a-InGaZnO4, reaction Zn-O + NH3 → Zn-NH2 + H-O of one molecule with one Zn-O bond, at one 1.97 Å bond picked as typical, with the attacked Zn bonded to 5 O, and the leaving O to 1 Ga, 1 Zn and 1 In at angles of 99° and 126° to the bond, in the product by r2SCAN+rVV10 (remark: a learned potential made the glass; other bonds change too; the attacked bond doesn't fully break) → Zn(attacked)–O(leaving) distance 2.09 angstrom, d(Zn–N) between the attacked atom and the N from the molecule 2.04 angstrom, r(N_mol···H_transferred) 3.00 angstrom, distance between the leaving-group oxygen and the transferring hydrogen 0.98 angstrom
a-Zn2SiO4, reaction Zn-O + HCl → Zn-Cl + H-O of one molecule with one Zn-O bond, representative Zn–O bond of 1.87 Å, attacked Zn 4-coordinated by O, leaving O bonded to 1 Si and 2 Zn at 111° and 127° to the bond, product state by r2SCAN+rVV10 (remark: a learned potential made the glass; other bonds change too; the molecule falls apart with no barrier; the attacked bond doesn't fully break) → Zn(attacked)–O(leaving) distance 2.04 angstrom, d(Zn–Cl) between the attacked atom and the Cl from the molecule 2.61 angstrom, r(Cl_mol···H_transferred) 3.55 angstrom, distance between the leaving-group oxygen and the transferring hydrogen 1.10 angstrom